Calculated properties

## amorphous InGaZnO$_4$ with a low mass density of 5.24 g cm⁻³, Ga atom (bonded to 4 O; 3.42 Å from the defect) at an O vacancy holding one H (charge -1; as H on metal; the missing O was bonded to 1 In, 1 Ga and 1 Zn; nearest metals Ga at 1.8 Å, Zn at 2.1 Å, In at 2.3 Å, Zn at 2.9 Å and Zn at 3.2 Å)
DFT-r2SCAN results
remark: not checked against measurements; a learned potential made the glass; it may ionize in a larger cell; metals trap two of the electrons, and in HSE06 such forms are almost never as stable as charge +1; without the cell's charged background, about 0.2 eV higher per unit of positive charge; with the core hole its sign may differ
initial-state Ga 1s binding-energy shift (relative to its element's mean in the defect-free film): -0.15 eV
initial-state Ga 1s binding-energy shift (relative to the same atom without the defect): 0.01 eV

## Ga$_2$O$_3$ (amorphous), Ga atom (bonded to 4 O; 3.58 Å from the defect) at interstitial H (charge +1; as a hydroxyl; nearest metals Ga at 2.4 Å, Ga at 2.5 Å, Ga at 2.6 Å, Ga at 2.7 Å and Ga at 3.2 Å)
DFT-r2SCAN results
remark: not checked against measurements; a learned potential made the glass; without the cell's charged background, about 0.2 eV higher per unit of positive charge; with the core hole its sign may differ
initial-state Ga 1s binding-energy shift (relative to its element's mean in the defect-free film): 0.35 eV
initial-state Ga 1s binding-energy shift (relative to the same atom without the defect): 0.14 eV